According to HSE06 ΔSCF on r2SCAN+rVV10 geometries, a Zr atom (in C9H24N3Zr; bonded to 3 N, and to 3 O of the surface) of the adsorbed product of the step O-H* + Zr(NEtMe)4 → O-Zr(NEtMe)3* + HNEtMe on hydroxylated monoclinic ZrO2 (001) facet with 7.5 μ-OH groups per nm² (coverage 0.93 per nm²) (remark: its lab check passed, but had no case like this; its calibration, in a metal, may not carry over; the product may have lower forms; less sure for a transition metal in a compound) has a Zr 3d5/2 core ionization energy (relative to the vacuum level of the surface with no adsorbate, calibrated using one experimental peak) of 185.70 eV.